monoclinic ZrO₂ in P2₁/c, interstitial H paired with interstitial H, charge state 0
functional: DFT (r2SCAN)
remark: such values missed their lab check, which had only other elements
Zr 3d E_B(defective) − E_B(pristine) in the initial-state picture for an atom 2.1 Å from the defect centre: 0.05 eV
Zr 3d E_B(defective) − E_B(pristine) in the initial-state picture for an atom 2.7 Å from the defect centre: 0.09 eV
Zr 3d E_B(defective) − E_B(pristine) in the initial-state picture for an atom 2.8 Å from the defect centre: 0.07 eV
Zr 3d E_B(defective) − E_B(pristine) in the initial-state picture for an atom 3.0 Å from the defect centre: 0.01 eV
initial-state Zr 3d core-level binding-energy shift relative to the perfect crystal, averaged over 2 atoms 3.2 Å from the defect center: 0.01 eV
Zr 3d E_B(defective) − E_B(pristine) in the initial-state picture for an atom 3.7 Å from the defect centre: -0.06 eV

monoclinic ZrHfO₄ in Pc, Pt on the Hf site, ferroelectric orthorhombic phase with alternating (001) planes of Hf and Zr, q = -2
functional: DFT (r2SCAN)
remark: such values missed their lab check, which had only other elements
initial-state chemical shift of the zirconium 3d binding energy, referenced to the perfect lattice, for the atom with the higher value of 2 distinct kinds lying 4.1 Å from the centre of the defect: -0.44 eV
Zr 3d E_B(defective) − E_B(pristine) in the initial-state picture for an atom 4.3 Å from the defect centre: -0.59 eV